1. aqueous cleavage of the Si-O bond of Si(OH)-O at a bridgehead of the cage Si(OSiH2O)3SiH (a cluster model of SiO2) by water, in neat water with 3 additional explicit waters, associative route: r2SCAN-D4/SMD//B3LYP-D4 (remark: this method missed its lab check; the change with temperature is unreliable) common logarithm of the transition-state theory (TST) rate per bond per second in pure water at 80 °C -0.5, common logarithm of the transition-state theory (TST) rate per bond per second in pure water at 160 °C 0.1
2. N + Re system (two neutral atoms in free space), lowest-energy state found, zero impact parameter, as a function of c.m. collision energy: scalar-relativistic ωB97M-V (remark: not checked against measurements) distance of closest approach r_0 at E = 300 eV 0.662 angstrom, distance of closest approach r_0 at E = 1000 eV 0.4613 angstrom, distance of closest approach r_0 at E = 3000 eV 0.3112 angstrom
3. reduced-density amorphous InGaZnO4 (ρ = 5.24 g cm⁻³), O atom (of a hydroxyl; neighbours Zn at 1.99 Å (which has 4 O), In at 2.19 Å (4 O); H at 0.968 Å; 0.97 Å from the defect) at interstitial H (charge -1; as a hydroxyl; nearest metals In at 2.6 Å, Zn at 2.6 Å, Ga at 3.0 Å, Ga at 3.0 Å and Ga at 3.1 Å): LAK ΔSCF on r2SCAN geometries (remark: a learned potential made the glass; metals trap two of the electrons, and in HSE06 such forms are almost never as stable as charge +1; without the cell's charged background, about 0.2 eV higher per unit of positive charge) O 1s BE shift vs. mean O BE of the defect-free film 0.82 eV
4. C–C bond cleavage in C2* to give 2 C* on Cu(111): RPBE//rev-vdW-DF2 (remark: not checked against measurements) ΔE_rxn (species adsorbed separately) 3.19 eV
5. H-passivated AlN(000-1), reaction Mg(C5H5)2(g) + H* → MgC5H5* + C5H6(g) (exchange with a surface group; the molecule's C atom bonds to the surface group's H atom, and the rest of the molecule stays on the surface) at a surface N atom, H coverage of 3/4 monolayer, surface supercell of 1.00 nm²: transition-state theory on HSE06-D3(BJ)//r2SCAN+rVV10 (remark: not checked against measurements; crowded by its periodic images) log₁₀ of the first-order rate constant for crossing the barrier from an intermediate, in s⁻¹, at 1100 °C 7.0, log₁₀ of the first-order rate constant for crossing the barrier from an intermediate, in s⁻¹, at 1350 °C 7.8, log₁₀ of the first-order rate constant for crossing the barrier from an intermediate, in s⁻¹, at 1600 °C 8.5
6. heavily doped InGaZnO4 (R3m) in which 3.1×10²¹ sulfur atoms per cm³ replace 6.25% of the oxygen atoms, crystal with Ga and Zn in separate layers, periodic array of neutral dopants, site beside 1 Ga and 3 Zn, at the undoped r2SCAN lattice, site symmetry 3m, no spin-orbit coupling: LAK on r2SCAN geometries (remark: not checked against measurements; another form is close in energy, and other methods may prefer it) doping-induced shift of the lowest sublevel of the split valence band edge -0.509 eV, spectral weight (SW) of the lowest of the levels split from the top of the valence band 14 %, valence band edge shift due to doping (second split component from the bottom) 0.347 eV, spectral weight carried by the second-lowest component of the split valence band maximum 64 %
7. cyclo[C(CH2CH3)(SiH)CHCHCHCH]* on Si-terminated CoSi2(111): RPBE//rev-vdW-DF2 (remark: the same calculation in rev-vdW-DF2 missed its lab check) formation energy referenced to gas-phase CH4, SiH4 and H2 7.99 eV
8. diamond cubic Si [Fd-3m], substitutional hydrogen impurity: DD-RSH-CAM (remark: this method missed its lab check) ε(0/-) − E_v 0.76 eV, E_c − ε(0/-) 0.33 eV; vs expt.: Si (Fd-3m): defect level below the conduction band = 0.6 eV (for H, acceptor, H0/H- transition, isolated monatomic hydrogen, approximate, capacitance transient)
9. the gas-phase protolysis Ni(acac)2 + N2H4 → Ni(NH2NH)(acac) + Hacac, Hacac: acetylacetone (enol), acac: acetylacetonate: ωB97X-V r(Ni–N) for the bond formed in the first product 1.83 angstrom, MBO(Ni–N) for the new bond in the first product 1.44, net atomic charge of Ni in the first product by Hirshfeld partitioning 0.16 e
10. aqueous conversion of [WO(C6H4O2)(C6H5O2)(OH)] (octahedral, singlet, ligand bound by 3 phenolic O and 1 phenolic OH, protonated at coordinated phenolic O) to [WO(C6H4O2)(C6H5O2)(OH)(H2O)] (octahedral, singlet, ligand bound by 3 phenolic O, protonated at phenolic O), balanced by liquid water; ligand, in any protonation state: catecholate: ωB97M-V/SMD//B3LYP-D4 with 12 explicit outer waters and a learned potential's vibrations (remark: not checked against measurements; unsure by about 10 kJ/mol) standard Gibbs free energy change at 25 °C 2.0 kJ mol⁻¹
11. amorphous In-Ga-Zn-O (In:Ga:Zn = 1:1:2), In atom (bonded to 5 O at 2.02 to 2.26 Å), pristine structure from quench run 5: LAK on r2SCAN geometries (remark: such values missed their lab check, which had only other elements; a learned potential made the glass) ¹¹⁵In NMR quadrupolar coupling parameter C_Q -362 MHz
12. [Co(C6H5O2)(H2O)4]⁺(aq) = [Co(C6H4O2)(H2O)4](aq) + H⁺(aq), ligand, in any protonation state: catecholate: PBE0-D3(BJ)/SMD//B3LYP-D4 with no outer waters and a literature proton hydration energy (remark: the same calculation in ωB97M-V/SMD missed its lab check; the method's mean absolute error on like measurements is 4.1 log units) negative base-10 logarithm of the acid dissociation constant at 25 °C 8.1